First-principles data

[PBEsol ΔSCF on r²SCAN+rVV10 geometries] dried non-crystalline SiO₂ with strained, surface-exposed Si and free OH at an areal density of 1.4 nm⁻², C atom (in CH3O; bonded to 3 H and O) of reacted Hf(OMe)4 (split into C3H9HfO3 (on O and Si) and CH3O (on Si)), surface coverage 0.69 nm⁻² (remark: not checked against measurements; one small patch, and a learned potential made the glass; the surface is metastable, as it has a lower form; other products may be lower): shift in carbon 1s binding energy from that of C bonded to 3 H and O in vapor-phase hafnium tetramethoxide = -0.12 eV